Task: estimate the r2SCAN meta-GGA result for lutetium scandium antimonide (LuScSb$_2$) (R$\bar{3}$m).
Answer: density ρ 7.20 g/cm^3, E$_{compound}$ − E$_{competing}$ phases 4 meV/atom, cohesive energy 4.52 eV per atom and Fermi-level density of states 0.13 per eV per atom

Task: estimate the r²SCAN+rVV10 result for barium silver phosphide (Ba$_2$AgP) (Fm$\bar{3}$m).
Answer: density ρ 5.62 g/cm^3, E$_{compound}$ − E$_{competing}$ phases 97 meV/atom and cohesive energy 3.57 eV per atom

Q: What does r2SCAN meta-GGA give for jacutingaite-type HgPd$_2$Se$_3$?
A: The density ρ is 8.49 g/cm^3, the E$_{compound}$ − E$_{competing}$ phases is -23 meV/atom, the cohesive energy is 3.08 eV per atom and the Fermi-level density of states is 0.15 per eV per atom.

Task: estimate the r²SCAN+U result for FeGeO$_3$F (Amm2).
Answer: density ρ 5.26 g/cm^3 and E$_{compound}$ − E$_{competing}$ phases 50 meV/atom

Q: What does r2SCAN meta-GGA give for calcium scandium oxide (Ca$_3$Sc$_4$O$_8$) (R$\bar{3}$m)?
A: The density ρ is 3.75 g/cm^3, the E$_{compound}$ − E$_{competing}$ phases is 87 meV/atom, the cohesive energy is 6.36 eV per atom and the Fermi-level density of states is 0.24 per eV per atom.

Task: estimate the r2SCAN meta-GGA result for gallium antimonate (I4$_1$md).
Answer: density ρ 6.58 g/cm^3 and cohesive energy 4.59 eV per atom
As measured, GaSbO4 (tetragonal, P42/mnm) has a density of 6.57 g/cm³.

Q: What does r2SCAN meta-GGA give for rhenium ruthenium osmium boride (Re$_3$Ru$_2$OsB$_9$) (P3m1)?
A: The density ρ is 12.21 g/cm^3, the E$_{compound}$ − E$_{competing}$ phases is 6 meV/atom, the cohesive energy is 7.00 eV per atom and the Fermi-level density of states is 0.23 per eV per atom.

Task: estimate the r²SCAN+rVV10 result for thallium hafnium sulfide (Tl$_3$HfS$_2$) (R3m).
Answer: density ρ 9.21 g/cm^3, E$_{compound}$ − E$_{competing}$ phases 47 meV/atom, cohesive energy 4.18 eV per atom and Fermi-level density of states 0.56 per eV per atom

Q: What does r2SCAN meta-GGA give for MgRu2Ir3 (P4mm)?
A: The density ρ is 15.52 g/cm^3, the E$_{compound}$ − E$_{competing}$ phases is 114 meV/atom, the cohesive energy is 6.03 eV per atom and the Fermi-level density of states is 0.74 per eV per atom.

Task: estimate the r²SCAN+rVV10 result for strontium lead selenide (SrPbSe$_2$) (I4$_1$/amd).
Answer: density ρ 6.32 g/cm^3 and cohesive energy 4.14 eV per atom

Task: estimate the r2SCAN meta-GGA result for intermetallic HfIr (Cmcm).
Answer: density ρ 17.33 g/cm^3, E$_{compound}$ − E$_{competing}$ phases 57 meV/atom, cohesive energy 7.74 eV per atom and Fermi-level density of states 0.51 per eV per atom

Task: estimate the r²SCAN+rVV10 result for BeGaBSe$_4$ (I$\bar{4}$).
Answer: density ρ 4.86 g/cm^3, E$_{compound}$ − E$_{competing}$ phases 23 meV/atom and cohesive energy 4.00 eV per atom

Q: What does r2SCAN meta-GGA give for monoclinic Cu$_2$SiS$_3$?
A: The density ρ is 3.99 g/cm^3, the E$_{compound}$ − E$_{competing}$ phases is 6 meV/atom and the cohesive energy is 4.10 eV per atom.
Experimentally, it has a density of 3.63 g/cm³ (low-temperature).

Q: What does r2SCAN meta-GGA give for Ti$_2$B$_2$C (R$\bar{3}$m)?
A: The density ρ is 4.68 g/cm^3, the E$_{compound}$ − E$_{competing}$ phases is 11 meV/atom, the cohesive energy is 6.92 eV per atom and the Fermi-level density of states is 0.13 per eV per atom.

Task: estimate the r2SCAN meta-GGA result for diniobium nitride (P$\bar{3}$m1).
Answer: density ρ 8.08 g/cm^3, E$_{compound}$ − E$_{competing}$ phases 133 meV/atom, cohesive energy 6.80 eV per atom and Fermi-level density of states 0.40 per eV per atom
Measurements on Nb2N (hexagonal close-packed, P63/mmc) find a density of 8.31 g/cm³.

Q: What does r2SCAN meta-GGA give for Hg$_2$Si$_3$O$_8$ (P2$_1$/c)?
A: The density ρ is 4.47 g/cm^3, the E$_{compound}$ − E$_{competing}$ phases is 59 meV/atom and the cohesive energy is 5.05 eV per atom.

Task: estimate the r2SCAN meta-GGA result for dysprosium magnesium germanide (Dy$_2$MgGe$_2$) (P4/mbm).
Answer: density ρ 7.42 g/cm^3, E$_{compound}$ − E$_{competing}$ phases -28 meV/atom and Fermi-level density of states 0.26 per eV per atom

Q: What does r2SCAN meta-GGA give for YNb3O6 (R32)?
A: The density ρ is 6.02 g/cm^3, the E$_{compound}$ − E$_{competing}$ phases is -23 meV/atom and the cohesive energy is 7.03 eV per atom.

Task: estimate the r²SCAN+rVV10 result for ZnGeAs2 (P-4m2).
Answer: density ρ 5.37 g/cm^3, E$_{compound}$ − E$_{competing}$ phases 27 meV/atom, cohesive energy 3.16 eV per atom and Fermi-level density of states 0.02 per eV per atom
Measurements on ZnGeAs2 (I-42d) find a density of 5.26 g/cm³ (298 K, pycnometry).

Task: estimate the r2SCAN meta-GGA result for lithium vanadium disulfide (P6$_3$/mmc).
Answer: density ρ 3.35 g/cm^3, E$_{compound}$ − E$_{competing}$ phases 59 meV/atom and cohesive energy 4.35 eV per atom

Q: What does r²SCAN+rVV10 give for LiLuMg$_{18}$Se$_{16}$S$_4$ (P4/mmm)?
A: The density ρ is 4.22 g/cm^3, the E$_{compound}$ − E$_{competing}$ phases is 12 meV/atom and the cohesive energy is 3.90 eV per atom.

Q: What does r²SCAN+rVV10 give for ordered BaAlGe$_{0.75}$Si$_{0.25}$ (Pmm2)?
A: The density ρ is 4.53 g/cm^3, the E$_{compound}$ − E$_{competing}$ phases is 96 meV/atom, the cohesive energy is 3.88 eV per atom and the Fermi-level density of states is 0.53 per eV per atom.

Q: What does GGA-PBEsol give for La2AlI3 (P-3m1)?
A: The density ρ is 5.24 g/cm^3, the E$_{compound}$ − E$_{competing}$ phases is 44 meV/atom and the Fermi-level density of states is 0.69 per eV per atom.

Task: estimate the r2SCAN meta-GGA result for Sc$_5$As$_2$Te$_4$ (P2/m).
Answer: density ρ 5.23 g/cm^3, E$_{compound}$ − E$_{competing}$ phases 9 meV/atom, cohesive energy 4.68 eV per atom and Fermi-level density of states 0.27 per eV per atom